Computed values

With r²SCAN, we obtain for the (11-20) surface of Mo4C3 (R3m) (7.5 Å film) a work function φ of 4.24 eV.
With AM05, we obtain for Si<sub>2</sub>TaTi<sub>2</sub>(101) surface (P4/mbm, no. 127) (9.0 Å thick film) (remark: doubtful: it includes the strain energy of another functional's geometry) a specific surface energy of 2.88 J m⁻².
With HSE, we obtain for AgCuHgS<sub>4</sub>Si (I-4, no. 82) a theoretical bandgap of 1.49 eV.
With r²SCAN, we obtain for MnZn<sub>4</sub>Zr (F-43m, no. 216) a N(E) within ~0.4 eV of E<sub>F</sub> of 0.516 states/eV per atom, an electron spin polarization in an energy window around E<sub>F</sub> of -40.33 %, a Hill-averaged shear modulus G<sub>H</sub> of 62.65 GPa, a VRH Young's modulus of 154.8 GPa, a second-order elastic constant C<sub>11</sub> of 177.7 GPa and a second-order elastic constant C<sub>12</sub> of 57.55 GPa.
With r²SCAN, we obtain for CoCrFeO<sub>4</sub> (Imma, no. 74) (remark: not the ground state) a N(E) within ~0.4 eV of E<sub>F</sub> of 0.232 states/eV per atom, an electron spin polarization in an energy window around E<sub>F</sub> of -27.55 % and a largest local magnetic moment (spin contribution) of 3.865 Bohr magnetons.
With HSE, we obtain for Ge<sub>3</sub>SSe<sub>2</sub> (Amm2, no. 38) (remark: doubtful: it includes the strain energy of another functional's geometry) a mixing energy relative to GeS and GeSe in the Amm2 structure of 6.556 meV per atom.
Calculations on Nb<sub>2</sub>Si<sub>6</sub>W (C222, no. 21) with HSE yield a N(E) within ~0.4 eV of E<sub>F</sub> of 0.216 states/eV per atom, a Hill-averaged shear modulus G<sub>H</sub> of 168.6 GPa, a VRH Young's modulus of 398.4 GPa, a ν<sub>VRH</sub> of 0.181, a polycrystalline longitudinal elastic wave velocity v<sub>l</sub> of 7.822 km s⁻¹ and an aggregate shear-wave velocity V<sub>S</sub> of 4.880 km s⁻¹.
With GGA-PBEsol, we obtain for a thin film exposing the (10-11) face of AlFe<sub>3</sub>Ge (approximately 8 Å thick, indexed in the ordered unit cell, with Ga on the outermost Al sites) a total magnetic moment per atom of 0.96 μB/atom.
Calculations on Cd<sub>2</sub>Hg<sub>4</sub>S<sub>3</sub>Se<sub>3</sub> (Cm, no. 8) with GGA-PBEsol yield a ΔE<sub>f</sub> of -0.33 eV per atom.
Calculations on an I dopant on a Cl site (site 1 of 2) in Bi<sub>2</sub>Cl<sub>2</sub>STe (P3m1, no. 156) (1-in-8 replacement) with HSE06+D3(BJ) (remark: doubtful: it includes the strain energy of another functional's geometry) yield a substitution energy of 0.44 eV.
With MACE-MPA-0 (machine-learned potential), we obtain for AsGaInP (P1, no. 1) a Hill-averaged shear modulus G<sub>H</sub> of 15.04 GPa, a VRH Young's modulus of 41.36 GPa, a mixing energy relative to InGaP<sub>2</sub> and InGaAs<sub>2</sub> in the Cmmm structure of -7.156 meV per atom, a ν<sub>VRH</sub> of 0.375, an estimated Vickers hardness (empirical correlation) of 2.271 GPa and a polycrystalline longitudinal elastic wave velocity v<sub>l</sub> of 4.061 km s⁻¹.
Calculations on a neutral vacancy on the Ta sublattice (4-fold site) in C<sub>2</sub>IrTa<sub>4</sub> (Cmcm, no. 63) (42-atom simulation cell) with r²SCAN yield a mean radial shift ⟨Δr⟩ of the defect's first neighbours (negative if inward) of 0.096 Å and a maximum host-atom displacement of 0.121 Å.
Calculations on a neutral vacancy on the O sublattice (next to 1 Si and 2 Sn) in HfO<sub>8</sub>SiSn<sub>2</sub> (Immm, no. 71) (24-atom simulation cell) with ωB97X yield a theoretical maximum gap around the Fermi energy of 7.096 eV and a theoretical highest occupied to lowest unoccupied eigenvalue gap of 7.096 eV.
Calculations on Ti2Nb5Mo (I4/mmm) with rev-vdW-DF2 yield a N(E) within ~0.4 eV of E<sub>F</sub> of 1.467 states/eV per atom.
Calculations on a Si dopant on a C site (next to 3 Ni and 6 Ti) in CNiTi (P-62m, no. 189) (1-in-9 replacement) with PET-OMat-S (machine-learned potential) yield a substitution energy of 0.00 eV.
Calculations on a P dopant on a Se site (site 1 of 6) in Mo<sub>3</sub>NbSe<sub>6</sub>Te<sub>2</sub> (P1, no. 1) (1-in-12 replacement) with LDA (remark: doubtful: the average over energy may be far from the value at the Fermi level itself, and can even change the other way) yield a N(E) within ~0.4 eV of E<sub>F</sub> of 0.401 states/eV per atom.
With LC-ωPBE, we obtain for a Mg dopant on a Cd site (site 2 of 2) in Cd<sub>3</sub>Hg<sub>2</sub>Se<sub>5</sub> (Cm, no. 8) (1-in-9 replacement) a theoretical maximum gap around the Fermi energy of 5.483 eV and a theoretical highest occupied to lowest unoccupied eigenvalue gap of 5.483 eV.
Calculations on a 2D sheet of SeTe<sub>2</sub> (R3m, no. 160) (2-layer slab) with TASK (remark: doubtful) yield an E<sub>vac</sub> − E<sub>CBM</sub> of 5.11 eV.
With GGA-PBEsol, we obtain for In<sub>2</sub>Se(0001) surface (P6<sub>3</sub>/mmc, no. 194) (11.3 Å thick film) a N(E) within ~0.2 eV of E<sub>F</sub> of 0.392 states/eV per atom.
With r²SCAN, we obtain for AgNiO<sub>2</sub>(001) surface (C2/c, no. 15) (5.0 Å thick film) an avg. NN distance r<sub>NN</sub> of 1.926 Å, a vertical distance between the film's topmost and bottommost nuclei of 3.058 Å and a smallest interatomic separation of 1.852 Å.
Calculations on AlGa<sub>3</sub>Mg<sub>2</sub>Te<sub>8</sub> (C2, no. 5) with LDA yield an effective mass of electrons of 0.17 m_0.
Calculations on a Ge dopant on an Al site in CTAS (Al<sub>3</sub>Ca<sub>3</sub>O<sub>14</sub>Si<sub>2</sub>Ta) (1-in-9 replacement) with r2SCAN+rVV10 yield a substitution energy of 5.95 eV.
Calculations on a Zn dopant on a Ga site in Au<sub>3</sub>GaMg<sub>4</sub> (P4/mmm, no. 123) (1-in-4 replacement) with r²SCAN (remark: doubtful) yield a N(E) within ~0.4 eV of E<sub>F</sub> of 0.245 states/eV per atom.
With GGA-PBEsol, we obtain for fluorite-type H<sub>2</sub>Np(111) surface (5.9 Å thick film) (remark: not the ground state) a vertical distance between the film's topmost and bottommost nuclei of 4.708 Å and a smallest interatomic separation of 2.162 Å.